La2MgZn16 in No. 160 by DFT (r2SCAN) => La 5d orbital occupancy per atom 3.4, mean energy of the filled lanthanum 5d states measured from the Fermi level -2.02 eV, La 4f orbital occupancy per atom 0.2, mean energy of the filled lanthanum 4f states measured from the Fermi level -1.51 eV, Zn 3d orbital occupancy per atom 10, mean energy of the filled zinc 3d states measured from the Fermi level -7.62 eV
Sr2InSn2 in No. 128 by DFT (r2SCAN) => Sn 5p orbital occupancy per atom 3.3, mean energy of the filled tin 5p states measured from the Fermi level -2.06 eV
ScPtZn11 in C2/m by DFT (r2SCAN) => Sc 3d orbital occupancy per atom 2.3, mean energy of the filled scandium 3d states measured from the Fermi level -1.59 eV, Pt 5d orbital occupancy per atom 9.3, mean energy of the filled platinum 5d states measured from the Fermi level -3.90 eV, Zn 3d orbital occupancy per atom 10, mean energy of the filled zinc 3d states measured from the Fermi level -7.76 eV
Ba4LaBi3O12 in Im-3m by DFT (r2SCAN) => Bi 6s orbital occupancy per atom 1.3, mean energy of the filled bismuth 6s states measured from the Fermi level -9.29 eV, Bi 6p orbital occupancy per atom 1.2, mean energy of the filled bismuth 6p states measured from the Fermi level -5.12 eV, O 2p orbital occupancy per atom 5.0, mean energy of the filled oxygen 2p states measured from the Fermi level -3.21 eV
NaBiCr2O8 in No. 119 by DFT (r2SCAN) => Bi 6s orbital occupancy per atom 1.8, VBM-referenced center of mass of the occupied Bi 6s partial DOS -7.35 eV, Bi 6p orbital occupancy per atom 1.0, VBM-referenced center of mass of the occupied Bi 6p partial DOS -3.97 eV, Cr 3d orbital occupancy per atom 3.9, VBM-referenced center of mass of the occupied Cr 3d partial DOS -3.52 eV
C8H12N2O3 in No. 2 by r2SCAN+rVV10 => C 2p orbital occupancy per atom 2.7, VBM-referenced center of mass of the occupied C 2p partial DOS -5.12 eV, H 1s orbital occupancy per atom 0.6, VBM-referenced center of mass of the occupied H 1s partial DOS -5.67 eV, O 2p orbital occupancy per atom 4.8, VBM-referenced center of mass of the occupied O 2p partial DOS -3.27 eV
potassium hexafluorophosphate in No. 148 by DFT (r2SCAN) => K 3p orbital occupancy per atom 6.0, VBM-referenced center of mass of the occupied K 3p partial DOS -9.04 eV, P 3p orbital occupancy per atom 0.8, VBM-referenced center of mass of the occupied P 3p partial DOS -5.36 eV, F 2p orbital occupancy per atom 5.6, VBM-referenced center of mass of the occupied F 2p partial DOS -2.24 eV
La4Ir2Ge in I-42d by DFT (r2SCAN) => La 5d orbital occupancy per atom 2.1, mean energy of the filled lanthanum 5d states measured from the Fermi level -2.35 eV, La 4f orbital occupancy per atom 0.2, mean energy of the filled lanthanum 4f states measured from the Fermi level -1.86 eV, Ir 5d orbital occupancy per atom 8.1, mean energy of the filled iridium 5d states measured from the Fermi level -2.48 eV
La2Pd6SnB in No. 166 by DFT (r2SCAN) => Sn 5s orbital occupancy per atom 1.3, mean energy of the filled tin 5s states measured from the Fermi level -8.00 eV, Sn 5p orbital occupancy per atom 2.9, mean energy of the filled tin 5p states measured from the Fermi level -2.70 eV, B 2p orbital occupancy per atom 2.5, mean energy of the filled boron 2p states measured from the Fermi level -4.50 eV
Zn4InAs3 in R-3m by DFT (r2SCAN) => Zn 3d orbital occupancy per atom 10, mean energy of the filled zinc 3d states measured from the Fermi level -7.80 eV, In 5s orbital occupancy per atom 1.8, mean energy of the filled indium 5s states measured from the Fermi level -3.83 eV, In 5p orbital occupancy per atom 1.1, As 4s orbital occupancy per atom 1.8
Ti2Ta2Mo in No. 12 by DFT (r2SCAN) => Ti 3d orbital occupancy per atom 2.8, mean energy of the filled titanium 3d states measured from the Fermi level -1.29 eV, Ta 5d orbital occupancy per atom 4.0, mean energy of the filled tantalum 5d states measured from the Fermi level -1.81 eV, Mo 4d orbital occupancy per atom 5.5, mean energy of the filled molybdenum 4d states measured from the Fermi level -1.92 eV
NiHI3 in No. 2 by r2SCAN+U+rVV10 => Ni 3d orbital occupancy per atom 8.4, VBM-referenced center of mass of the occupied Ni 3d partial DOS -3.88 eV, H 1s orbital occupancy per atom 0.7, VBM-referenced center of mass of the occupied H 1s partial DOS -5.33 eV, I 5p orbital occupancy per atom 5.3, VBM-referenced center of mass of the occupied I 5p partial DOS -2.12 eV
Tl5Nb2S4Cl9 in No. 71 by r2SCAN+rVV10 => Cl 3p orbital occupancy per atom 5.4, VBM-referenced center of mass of the occupied Cl 3p partial DOS -3.06 eV
Cu4AuSb in F-43m by DFT (r2SCAN) => Cu 3d orbital occupancy per atom 9.8, mean energy of the filled copper 3d states measured from the Fermi level -2.89 eV, Au 5d orbital occupancy per atom 9.7, mean energy of the filled gold 5d states measured from the Fermi level -4.74 eV, Sb 5s orbital occupancy per atom 1.8, mean energy of the filled antimony 5s states measured from the Fermi level -9.37 eV
La6SnAs4 in No. 63 by r2SCAN+rVV10 => La 5d orbital occupancy per atom 2.0, La 4f orbital occupancy per atom 0.1, mean energy of the filled lanthanum 4f states measured from the Fermi level -1.81 eV, Sn 5s orbital occupancy per atom 1.4, mean energy of the filled tin 5s states measured from the Fermi level -6.73 eV, Sn 5p orbital occupancy per atom 3.1
CsCmSiS4 in No. 62 by r2SCAN+rVV10 => Cs 5p orbital occupancy per atom 6.0, VBM-referenced center of mass of the occupied Cs 5p partial DOS -7.44 eV, Cm 6d electron count per atom (filled states) 1.8, Cm 5f electron count per atom (filled states) 7.1, centre of the filled Cm 5f band with respect to the valence band maximum -2.20 eV, Si 3p orbital occupancy per atom 2.2
Ce2NiGa12 in No. 125 by DFT (r2SCAN) => Ga 4s orbital occupancy per atom 1.0, mean energy of the filled gallium 4s states measured from the Fermi level -6.66 eV, Ga 4p orbital occupancy per atom 2.0, mean energy of the filled gallium 4p states measured from the Fermi level -3.72 eV
Pb(SeO3)2 in No. 14 by DFT (r2SCAN) => Pb 6s orbital occupancy per atom 0.9, VBM-referenced center of mass of the occupied Pb 6s partial DOS -7.41 eV, Pb 6p orbital occupancy per atom 0.9, VBM-referenced center of mass of the occupied Pb 6p partial DOS -4.32 eV, Se 4p orbital occupancy per atom 2.1, VBM-referenced center of mass of the occupied Se 4p partial DOS -4.51 eV
Fe2AlGe in P4/mmm by DFT (r2SCAN) => Fe 3d orbital occupancy per atom 7.0, mean energy of the filled iron 3d states measured from the Fermi level -2.11 eV, Al 3p orbital occupancy per atom 2.3, mean energy of the filled aluminum 3p states measured from the Fermi level -4.60 eV, Ge 4s orbital occupancy per atom 1.3, mean energy of the filled germanium 4s states measured from the Fermi level -9.89 eV
A-site-ordered perovskite calcium copper ruthenate by DFT (r2SCAN) => Cu 3d orbital occupancy per atom 9.2, mean energy of the filled copper 3d states measured from the Fermi level -3.28 eV, Ru 4d orbital occupancy per atom 6.0, mean energy of the filled ruthenium 4d states measured from the Fermi level -3.80 eV, O 2p orbital occupancy per atom 5.0, mean energy of the filled oxygen 2p states measured from the Fermi level -5.13 eV
Y2ScGe2 in No. 127 by DFT (r2SCAN) => Y 4d orbital occupancy per atom 2.1, mean energy of the filled yttrium 4d states measured from the Fermi level -2.03 eV, Sc 3d orbital occupancy per atom 1.6, mean energy of the filled scandium 3d states measured from the Fermi level -1.43 eV, Ge 4s orbital occupancy per atom 1.3, mean energy of the filled germanium 4s states measured from the Fermi level -8.66 eV
Zr3Br4Cl2 in No. 156 by r2SCAN+rVV10 => Zr 4d orbital occupancy per atom 2.9, VBM-referenced center of mass of the occupied Zr 4d partial DOS -2.77 eV, Br 4p orbital occupancy per atom 5.2, VBM-referenced center of mass of the occupied Br 4p partial DOS -5.32 eV, Cl 3p orbital occupancy per atom 5.3, VBM-referenced center of mass of the occupied Cl 3p partial DOS -6.24 eV
YFe3Al9 in No. 12 by DFT (r2SCAN) => Y 4d orbital occupancy per atom 2.4, mean energy of the filled yttrium 4d states measured from the Fermi level -2.58 eV, Fe 3d orbital occupancy per atom 7.0, mean energy of the filled iron 3d states measured from the Fermi level -2.18 eV, Al 3p orbital occupancy per atom 2.2, mean energy of the filled aluminum 3p states measured from the Fermi level -3.99 eV
Y2CClF in No. 156 by r2SCAN+rVV10 => F 2p orbital occupancy per atom 5.5, VBM-referenced center of mass of the occupied F 2p partial DOS -6.41 eV
Ca3MgPt3 in No. 63 by DFT (r2SCAN) => Pt 5d orbital occupancy per atom 9.4, mean energy of the filled platinum 5d states measured from the Fermi level -3.12 eV
ScHf2Co4Si4 in No. 71 by DFT (r2SCAN) => Sc 3d orbital occupancy per atom 2.0, mean energy of the filled scandium 3d states measured from the Fermi level -2.25 eV, Hf 5d orbital occupancy per atom 3.2, mean energy of the filled hafnium 5d states measured from the Fermi level -3.06 eV, Co 3d orbital occupancy per atom 8.0, mean energy of the filled cobalt 3d states measured from the Fermi level -1.95 eV
LiCeSbO in No. 129 by DFT (r2SCAN) => Ce 5d orbital occupancy per atom 1.5, mean energy of the filled cerium 5d states measured from the Fermi level -4.18 eV, Ce 4f orbital occupancy per atom 1.1, mean energy of the filled cerium 4f states measured from the Fermi level -1.16 eV, Sb 5s orbital occupancy per atom 1.6, mean energy of the filled antimony 5s states measured from the Fermi level -8.76 eV
Ti3Nb in No. 194 by DFT (r2SCAN) => Ti 3d orbital occupancy per atom 2.9, mean energy of the filled titanium 3d states measured from the Fermi level -1.54 eV, Nb 4d orbital occupancy per atom 4.6, mean energy of the filled niobium 4d states measured from the Fermi level -1.88 eV
La6Rh3Au in No. 11 by DFT (r2SCAN) => La 5d orbital occupancy per atom 2.1, mean energy of the filled lanthanum 5d states measured from the Fermi level -1.93 eV, La 4f orbital occupancy per atom 0.2, mean energy of the filled lanthanum 4f states measured from the Fermi level -2.17 eV, Rh 4d orbital occupancy per atom 8.3, mean energy of the filled rhodium 4d states measured from the Fermi level -2.74 eV
CaLaPt2P2 in P-3m1 by DFT (r2SCAN) => P 3p orbital occupancy per atom 4.0, mean energy of the filled phosphorus 3p states measured from the Fermi level -3.62 eV
CsMnZrSe3 in No. 63 by r2SCAN+rVV10 => Cs 5p orbital occupancy per atom 6.0, mean energy of the filled cesium 5p states measured from the Fermi level -9.69 eV, Mn 3d orbital occupancy per atom 5.5, mean energy of the filled manganese 3d states measured from the Fermi level -3.41 eV, Zr 4d orbital occupancy per atom 2.9, Se 4p orbital occupancy per atom 4.8
C12H14I6N2 in No. 2 by r2SCAN+rVV10 => C 2p orbital occupancy per atom 2.6, VBM-referenced center of mass of the occupied C 2p partial DOS -5.95 eV, H 1s orbital occupancy per atom 0.6, VBM-referenced center of mass of the occupied H 1s partial DOS -6.49 eV, N 2p orbital occupancy per atom 2.5, VBM-referenced center of mass of the occupied N 2p partial DOS -6.70 eV